Task: estimate the PBEsol result for TiPd₂In (101̄0) [P6₃/mmc] (film 11.4 angstroms in thickness).
Answer: density of states within about 0.2 eV of the Fermi level 0.750 states/eV per atom

Q: What does r²SCAN+rVV10 give for CrGe₂F₆ [P1̄]?
A: The lattice constant a is 4.870 Å, the lattice constant b is 4.930 Å, the lattice constant c is 6.215 Å, the density is 3.695 g/cm³, the mean distance to the nearest neighbour is 1.874 Å and the mean spacing of the layers is 6.197 Å.

Task: estimate the MS-B86bl result for the (110) surface of Ta4WRu [P4/mmm] (6.8 Å film).
Answer: work function 4.53 eV

Q: What does MS-B86bl give for Mn₂Ga₂Si (0001) [P3̄m1] (film 14.9 angstroms in thickness) (remark: doubtful: it includes the strain energy of another functional's geometry)?
A: The surface energy is 1.56 J/m2.

Task: estimate the HSE06 result for Fe₅As (010) [Cmmm] (film 5.9 angstroms in thickness).
Answer: net moment 2.43 μB/atom

Task: estimate the rigid-ion Morse (force field) result for Mg2ZrO4 [C2/m].
Answer: volume 12.6 Å³/atom

Task: estimate the PBEsol result for a neutral nitrogen interstitial defect (Nᵢ) in C15 CaRh₂ (24-atom cell, Ca-rich growth conditions).
Answer: defect formation energy -0.09 eV

Task: estimate the r²SCAN result for a neutral hydrogen monovacancy (V_H) in Sr₂AlO₃H [I4mm] (calculated in a cell of 35 atoms).
Answer: calculated widest gap near the Fermi level 1.738 eV and calculated gap between filled and empty levels 1.253 eV